Computed values

Task: estimate the r2SCAN meta-GGA result for a Ga dangling bond (backed by three N) after O addition, near the interface of Si3N4 on the polar faces of GaN (0.6 Å into the GaN from interface 1, the Ga face, (0001), of GaN against Si3N4) (remark: one site in one model; shallow levels aren't counted; a lower structure may be missing; the passivant also bonds to other atoms).
Answer: equilibrium defect charge state across the full band gap of GaN -1 e

Task: estimate the r2SCAN meta-GGA result for diffusion of the interstitial H along the coincidence interface of NiAl(110) with Si-terminated 3C-SiC(111) (matched at 10:14 surface cells, rotated by 10.9°, SiC strained by 1.4% and -0.6%) (remark: this method missed its lab check; an idealized interface).
Answer: activation energy for migration along [001] 0.67 eV, activation energy for migration along [1-10] 0.73 eV, lowest activation energy for migration along the boundary minus that in the bulk 0.12 eV and migration barrier in the easiest direction minus the bulk's, plus the segregation energy -0.52 eV

Task: estimate the PW6B95-D3(BJ)//ωB97X-D3(BJ) result for the gas-phase reaction Mo(N(CH3)2)4 + Si(OH)(NH2)3 → Mo(OSi(NH2)3)(N(CH3)2)3 + HN(CH3)2 (second reactant: a molecular model of a silanol on nitride; surface modeled: silicon nitride) (remark: not checked against measurements).
Answer: activation enthalpy ΔH‡ at 298 K for the singlet pathway from isolated reactants -9.6 kJ mol⁻¹

Q: What does LAK on r2SCAN geometries give for Cd-substituted GaAlAs2 (P-4m2, 12.5% of the Ga sublattice, dopant concentration 1.4×10²¹ cm⁻³) (ordered alloy, periodic array of neutral dopants, at the undoped r2SCAN lattice, no spin-orbit coupling) (remark: the same calculation in HSE06 missed its lab check)?
A: The computed doping-induced band gap change between the host-like band edges is -0.004 eV.

Q: What does r2SCAN meta-GGA give for a Ga atom (bonded to 5 O; 3.53 Å from the defect) at an O vacancy holding one H (charge +1; as H on metal; the missing O was bonded to 2 In and 2 Zn; nearest metals In at 1.9 Å, Zn at 2.0 Å, Zn at 2.4 Å, In at 2.6 Å and Ga at 3.5 Å) in amorphous 5:1:3 indium-gallium-zinc oxide (remark: not checked against measurements; a learned potential made the glass; without the cell's charged background, about 0.2 eV higher per unit of positive charge; with the core hole its sign may differ)?
A: The Ga 1s binding energy shift without final-state effects, relative to the Ga average in the defect-free film is -0.03 eV and the initial-state ΔBE(Ga 1s) vs. the same atom without the defect is 0.23 eV.

Q: What does rev-vdW-DF2//r2SCAN+rVV10 give for the reaction Al* + 3 F* + 2 HNMe2(g) → Al vacancy + AlF(NMe2)2(g) + 2 HF(g) at a top Al atom (originally bonded to 6 F) on (01-12) surface of α-AlF3 at its hexacoordinate site (1.92 nm² cell) (remark: r2SCAN+rVV10 missed its lab check on which materials etch)?
A: The ΔE_overall per atom removed is 6.72 eV.

Task: estimate the LDA on r2SCAN+rVV10 geometries result for a ferroelectric o-phase (Pca21) Hf0.5Zr0.5O2 (001) layer between two grounded Ta-terminated TaN (111) contacts (8 cation planes thick, ordered alloy, rock-salt TaN strained to fit the film, abrupt single-domain model, polarization counted from cubic fluorite, with 1/2 F added for each outermost cation at its top interface, polarized away from the top interface) (remark: not checked against measurements; an electrode reconstructed; an electrode reconstructed in the reference capacitor).
Answer: top-interface n-type SBH change from its stoichiometric value 0.30 eV

Q: What does DD-r2SCAN give for a Re-on-Sn substitution in tetragonal rutile stannic oxide (global-minimum configuration found for each charge state) (remark: not checked against measurements)?
A: The relaxation volume in charge state +1 with the Fermi level at the valence band maximum is -3.9 Å³ and the relaxation volume in charge state +1 with the Fermi level at the conduction band minimum is 4.7 Å³.

Task: estimate the r2SCAN meta-GGA result for a free-standing 0.73 nm thick (001) film of ZrSi2 in Cmcm (4 atomic layers, 300 K, current along [1-10]) (remark: not checked against measurements).
Answer: width-normalized ballistic conductance at ΔEF = -0.2 eV 4.51 G₀/nm, width-normalized ballistic conductance at ΔEF = -0.1 eV 5.00 G₀/nm, width-normalized ballistic conductance at ΔEF = +0.1 eV 4.37 G₀/nm and width-normalized ballistic conductance at ΔEF = +0.2 eV 3.95 G₀/nm

Q: What does HSE06 + transition-state theory with r2SCAN prefactors give for H at an interstitial site in amorphous In-Si-Zn oxide (In:Si:Zn = 3:1:2 at. ratio) (145-atom sample no. 6) (remark: a learned potential made the glass; the activation energy is too high, to judge by measurements on In-Ga-Zn oxides)?
A: The log10 of the defect diffusivity in cm²/s, charge +1, 100 °C is -16.1, the log10 of the defect diffusivity in cm²/s, charge +1, 200 °C is -13.1, the log10 of the defect diffusivity in cm²/s, charge +1, 300 °C is -11.2 and the log10 of the defect diffusivity in cm²/s, charge +1, 400 °C is -9.8.

Task: estimate the RPBE ΔSCF on r2SCAN+rVV10 geometries result for a C atom (bonded to 3 H and C; 2.9 Å above the adsorbate-free surface's top heavy atom; one of 2 alike) of intact adsorbed SiH2(NEt2)2 on bare NiSi (010) substrate (Pnma axes, b < a, c) (coverage 0.44 per nm²) (remark: its lab check passed, but had no case like this; the thin slab distorts; the surface is metastable, as it has a lower form).
Answer: binding energy of the C 1s photoemission line (zero at the Fermi level, calibrated using one measured line) 284.98 eV

Task: estimate the RPBE//rev-vdW-DF2 result for the reaction H2* → 2 H* on Mo(321) precovered with 2.7 CH2CHCH2 per nm² (1.11 nm² cell).
Answer: activation energy (Ea) relative to the adsorbed reactant state 0.08 eV, reverse Ea relative to isolated adsorbed products 1.19 eV, energy of the activated complex relative to the reactant in the gas phase 0.04 eV and coverage-induced shift of the transition-state energy from its clean-surface value, both relative to the gas phase 0.28 eV

Q: What does rev-vdW-DF2 give for the reaction Al(acac)Cl* → AlCl* + acac* on Al/Cu-terminated θ-CuAl2(101) (acac: acetylacetonate) (remark: this method puts whole depositions too far uphill)?
A: The reaction energy E_rxn, non-interacting separate adsorbates is 0.76 eV.

Task: estimate the r2SCAN meta-GGA result for an O atom (bonded to 3 In and 1 Zn; to 2 In and 1 Zn without the defect; 3.71 Å from the defect) at an O vacancy with one H 3.6 Å away (charge -1; as H on metal; the missing O was bonded to 2 In, 1 Ga and 1 Zn; the metals nearest to the vacant site are Zn at 1.8 Å, In at 1.8 Å, Zn at 2.5 Å, In at 2.7 Å and In at 3.5 Å) in amorphous In-Ga-Zn oxide (In:Ga:Zn = 4:1:1) (remark: such values missed their lab check; a learned potential made the glass; it may ionize in a larger cell; metals trap two of the electrons, and in HSE06 such forms are almost never as stable as charge +1).
Answer: ¹⁷O quadrupolar coupling constant C_Q -3.13 MHz and quadrupolar asymmetry 0.49

Q: What does DFT-LDA give for centrosymmetric orthorhombic (Pbcn) HfO2 with Si dopants on 3.12% and Ti dopants on 3.12% of the metal sites (stress-free, one quasi-random Hf30SiTiO64 cell) (remark: not checked against measurements)?
A: The minimum pseudocubic lattice parameter is 4.864 Å, the intermediate edge length of the pseudocubic cell is 5.101 Å and the largest pseudocubic lattice parameter is 5.583 Å.

Task: estimate the GGA-PBEsol result for the band of the bend of SiH bonded to two N and O (the higher in wavenumber of 2 such; one mode per cell) at the reacting site after the step O-SiMe3* + SiH(NMe2)3 → O-SiH(NMe2)2* + SiMe3(NMe2) (earlier: SiMe3(NMe2) binds at O-H and loses NMe2 as HNMe2) on low-cristobalite SiO2(101) (single-silanol coverage: 4.9 nm⁻²) (1.6 nm² cell) (remark: not checked against measurements; the product may have lower forms).
Answer: IIR per cell (E ⊥ surface) 16 km/mol

Task: estimate the PBE0-D3(BJ)//ωB97X-D3(BJ) result for the gas-phase protolysis Ru(CH3)Cp(CO)2 + CH3OH → Ru(CH3O)(CH3)(CO)2 + CpH (remark: the same calculation in ωB97M-V missed its lab check on transition metals' reaction enthalpies).
Answer: molar reaction enthalpy ΔrH at T = 298 K 168.4 kJ mol⁻¹

Q: What does r2SCAN+rVV10 give for the ligand transfer F* + B(CH3)3 → CH3* + BF(CH3)2, which hands CH3 to a top La atom (originally bonded to 9 F) on LaF3 (0001) (1.33 nm² cell) (remark: this method missed its lab check on barriers; a higher saddle may lie on the way; a lower path may exist; the barrier may be largely the molecule's release from another site; the saddle covers only a later part of the step)?
A: The energy barrier from the adsorbed state is 1.98 eV, the saddle-point energy relative to the separated reactants is 1.25 eV and the effective activation energy Ea,eff (largest uphill climb from any state to a later one, desorption included) is 2.14 eV.

Task: estimate the RPBE on r2SCAN geometries result for the point defect K_Al in RuAl (ruthenium monoaluminide) in Pm-3m (remark: not checked against measurements).
Answer: dissolution energy of K with elemental bulk K and Al as reference states 8.02 eV

Q: What does HSE06 hybrid DFT give for interstitial H near the interface of amorphous Al2O3 on ZnO(11-20) (2.7 Å into the amorphous Al2O3 from interface 1, bonded to 1 O at charge +1, bonded to 2 Al at charge -1) (remark: one site in one model; a metastable level; not converged with the cell's size; this method missed its lab check)?
A: The Et − Ev (0/-1), ZnO is 1.21 eV, the E_CBM(ZnO) − ε(0/-1) is 1.31 eV, the ε(0/-1) − E_VBM, a-Al2O3 is 1.12 eV and the E_CBM(a-Al2O3) − ε(0/-1) is 4.32 eV.

Q: What does r2SCAN meta-GGA give for an In atom (bonded to 6 O; to 5 O without the defect; 3.15 Å from the defect) at an O vacancy with one H 3.6 Å away (charge -1; as H on metal; the missing O was bonded to 3 In; the metals nearest to the vacant site are Ga at 1.7 Å, In at 1.7 Å, In at 2.3 Å, In at 3.1 Å and In at 3.1 Å) in amorphous In-Ga-Zn oxide (In:Ga:Zn = 3:1:1) (remark: not checked against measurements; a learned potential made the glass; it may ionize in a larger cell; metals trap two of the electrons, and in HSE06 such forms are almost never as stable as charge +1; without the cell's charged background, about 0.2 eV higher per unit of positive charge; with the core hole its sign may differ)?
A: The In 1s binding energy shift without final-state effects, relative to the In average in the defect-free film is -0.21 eV and the initial-state ΔBE(In 1s) vs. the same atom without the defect is -0.28 eV.

Task: estimate the HISS result for the point defect C_O in rock-salt magnesium monoxide (net spin 1 μB at charge +5 and 0 μB at charge +4) (remark: it has rearranged away from the named sites; one charge is never the lowest (negative U); an unsure charge correction; such values missed their lab check).
Answer: ΔE_rel at q = +5, initial geometry q = +4 1.85 eV, Huang–Rhys factor for lattice relaxation after the charge-state change +4 → +5, evaluated in charge state +5 23, effective phonon energy at charge +5, +5/+4 configuration coordinate 78 meV, ΔE_rel at q = +4, initial geometry q = +5 1.89 eV, Huang–Rhys factor for lattice relaxation after the charge-state change +5 → +4, evaluated in charge state +4 23 and effective phonon energy at charge +4, +5/+4 configuration coordinate 81 meV

Task: estimate the r2SCAN meta-GGA result for an O atom (bonded to 1 Ga and 2 Zn; 3.37 Å from the defect) at an O vacancy (charge +2; the missing O was bonded to 1 Ga and 2 Zn; nearest metals Zn at 2.2 Å, Zn at 2.3 Å, Ga at 2.7 Å, Ga at 3.1 Å and Zn at 3.3 Å) in amorphous Ga-Zn oxide (Ga:Zn = 1:5) (remark: such values missed their lab check; a learned potential made the glass; includes a lasting rearrangement of the glass).
Answer: ¹⁷O quadrupolar coupling constant C_Q 5.03 MHz and quadrupolar asymmetry 0.38

Q: What does LDA + Landauer transport give for Mn at the Σ5 CSL twist boundary on the (001) plane of fcc Cu (substituting for Cu, 1.56 solute atoms per nm²) (remark: the same calculation in r2SCAN missed its lab check on pure metals' clean boundaries; what a magnetic solute adds depends strongly on the functional; may not be converged)?
A: The ΔRA relative to the clean boundary is 0.066 fΩ m², the AR is 0.226 fΩ m², the electron reflection coefficient R (mean) is 20.1 % and the G/A (Landauer) is 0.8878 ×10¹⁵ S/m².